Simulation summary

Calculations on a (121) slab of Y$_3$Cu$_4$Si$_4$ (yttrium copper silicide) (Immm, No. 71) with r2SCAN yield an electron work function of 3.90 eV.
Calculations on a (0001) slab of Ti$_3$Au$_2$C$_2$ (titanium gold carbide) (R-3m, No. 166) with r2SCAN yield an electron work function of 3.87 eV.
With r2SCAN, we obtain for intermetallic Ca$_3$Ag$_2$Al$_7$ (10-11) (R-3m, No. 166) an electron work function of 3.06 eV.
Calculations on the (013) surface of Tc2P (Pnma) with r2SCAN yield an electron work function of 4.63 eV.
With r2SCAN, we obtain for intermetallic V$_6$TcRu (116) (I4/mmm, No. 139) an electron work function of 4.36 eV.
Calculations on a (100) slab of Tl$_4$Au$_3$Te$_4$ (thallium gold telluride) (C2/m, No. 12) with r²SCAN+rVV10 yield an electron work function of 3.44 eV.
Calculations on the (0001) surface of Hf5Zr4N10 (P63/mmc) with r2SCAN yield an electron work function of 5.79 eV.
With r2SCAN, we obtain for intermetallic Co$_2$FeAl (103) (P4/mmm, No. 123) an electron work function of 4.57 eV.
Calculations on the (11-2) surface of YZrNi2 (P21/m) (no spin) with r2SCAN yield an electron work function of 3.62 eV.
Calculations on Cu$_5$O$_4$Cl (100) (P2$_1$/m, No. 11) with r²SCAN+U+rVV10 yield an electron work function of 5.84 eV.
Calculations on a (112) slab of YbNiRhAs$_2$ (ytterbium nickel rhodium arsenide) (P4/nmm, No. 129) (spin polarisation off) with r2SCAN yield an electron work function of 4.20 eV.
With r2SCAN, we obtain for the (130) surface of LiThCu4 (Cmmm) an electron work function of 3.18 eV.
Calculations on a (111) slab of Hf$_2$ZrSi$_2$ (hafnium zirconium silicide) (P4/mbm, No. 127) with r2SCAN yield an electron work function of 4.15 eV.
Calculations on a (110) slab of LaInSe (lanthanum indium selenide) (P4/nmm, No. 129) with r²SCAN+rVV10 yield an electron work function of 3.19 eV.
Calculations on a (310) slab of Zr$_3$As (zirconium arsenide) (P4$_2$/n, No. 86) with r2SCAN yield an electron work function of 3.27 eV.
With r2SCAN, we obtain for the (001) surface of HfHg (P4/mmm) an electron work function of 4.30 eV.